ordered Ge0.2Si0.8C [P3m1], biaxially strained by +1% in the (0001) plane; PBE+D3; hole mass (harmonic mean over directions) 0.591 m_e
SnTiBa2O6 [P4/mmm], uniaxial strain ε = +3% along [100]; GGA-PBEsol; hole mass (harmonic mean over directions) 1.082 m_e; energy relative to the unstrained cell 9.282 meV/atom; uniaxial stress, positive in tension 7.480 GPa
ScGaSi2O7 [C2]; DFT-LDA; hole mass (harmonic mean over directions) 2.086 m_e
GaB3N2P2 [Pmm2], at 8 GPa; optB86b-vdW (remark: doubtful); hole mass (harmonic mean over directions) 0.575 m_e
cubic perovskite TiBaO3, uniaxial strain ε = +4.5% along [001]; WC (remark: doubtful); hole mass (harmonic mean over directions) 1.217 m_e
Ge2Sc2S2Te3 [Cm], at 6 GPa; r2SCAN meta-GGA; hole mass (harmonic mean over directions) 0.326 m_e
CaHgF4 [Cmmm]; GGA-PBE (remark: doubtful); hole mass (harmonic mean over directions) 2.346 m_e
ordered PbS0.5Te0.5 [Pmm2], biaxially strained by -1.5% in the (100) plane; GGA-PBE (remark: doubtful); hole mass (harmonic mean over directions) 0.200 m_e
Mo3WSeTe7 [P3m1]; rev-vdW-DF2; hole mass (harmonic mean over directions) 1.580 m_e
Ga2Al2PAs3 [P-4m2]; optB88-vdW; hole mass (harmonic mean over directions) 0.195 m_e
Ga6Te2Se3S [Cm]; DFT-LDA; hole mass (harmonic mean over directions) 0.266 m_e
Zn3CdMg2O6 [Cm], uniaxial strain ε = -2.25% along [001]; r2SCAN+D3(BJ) (remark: doubtful); hole mass (harmonic mean over directions) 0.915 m_e
Al2GaScN4 [Cm], at 7.5 GPa; GGA-PBE; hole mass (harmonic mean over directions) 2.021 m_e
CsI [Fm-3m], -1.5% biaxial strain in the (001) plane; r2SCAN meta-GGA; hole mass (harmonic mean over directions) 1.272 m_e; energy relative to the unstrained cell 2.535 meV/atom; mean in-plane stress, positive in tension -0.442 GPa
BaPbZr2O6 [Amm2], at 9 GPa; GGA-PBEsol (remark: doubtful); hole mass (harmonic mean over directions) 1.569 m_e
In2YN3 [C2/c], under biaxial strain of -4.5% in the (001) plane, other dimensions fixed; r2SCAN meta-GGA (remark: doubtful); hole mass (harmonic mean over directions) 0.683 m_e
VNbO5 [Cm]; GGA-PBEsol; hole mass (harmonic mean over directions) 2.059 m_e
InAlAg2Te4 [I-4]; mBJ; hole mass (harmonic mean over directions) 0.387 m_e
LiNbO3-type ZnGeO3 [R3c], +2% biaxial strain in the (10-10) plane, other dimensions held; GLLB-SC; hole mass (harmonic mean over directions) 3.135 m_e
GaInSeTe, sheet, in-plane εxx = εyy = -1.2%; SCAN; hole mass (harmonic mean over directions) 0.205 m_e
TiSiO4 [Cmmm]; rSCAN; hole mass (harmonic mean over directions) 1.866 m_e
ordered Cd0.5Zn0.5Te [P3m1], biaxially strained by +0.8% in the (0001) plane; GGA-PBE; hole mass (harmonic mean over directions) 0.173 m_e; energy relative to the unstrained cell 0.692 meV/atom; mean in-plane stress, positive in tension 0.548 GPa
AlSc2YN4 [P1], P1 chemical order, 58% hetero-pairs; SCAN; hole mass (harmonic mean over directions) 0.604 m_e
Na2LiAlH6 [Fm-3m]; GGA-PBE; hole mass (harmonic mean over directions) 0.634 m_e
Ca2GeO4 [P21/c]; r2SCAN meta-GGA (remark: doubtful); hole mass (harmonic mean over directions) 7.433 m_e
SnGeSiO6 [P2]; r2SCAN meta-GGA (remark: doubtful); hole mass (harmonic mean over directions) 2.750 m_e
Mo2S3Se [P3m1], -1.5% biaxial strain in the (0001) plane; GFN1-xTB (tight binding) (remark: doubtful: it relaxed to a cell whose proportions differ from the given one's by over 8%); hole mass (harmonic mean over directions) 1.258 m_e; energy relative to the unstrained cell 4.762 meV/atom; mean in-plane stress, positive in tension -2.806 GPa
cubic InAgCs2Cl6, biaxially strained by +4.5% in the (001) plane; GGA-PBE; hole mass (harmonic mean over directions) 0.928 m_e; energy relative to the unstrained cell 6.558 meV/atom; mean in-plane stress, positive in tension 0.657 GPa
AlInO3 [Cm]; GGA-PBE (remark: doubtful); hole mass (harmonic mean over directions) 2.788 m_e
ordered Sc0.5In0.5N [P3m1]; WC (remark: doubtful); hole mass (harmonic mean over directions) 0.514 m_e
TiHfPb2O6 [P4mm]; GGA-PBE; hole mass (harmonic mean over directions) 0.519 m_e; energy relative to the Pmm2 structure -4.30 meV/atom
ZrSi2O6 [C222], biaxially strained by -1.5% in the (100) plane; DFT-LDA (remark: doubtful); hole mass (harmonic mean over directions) 2.401 m_e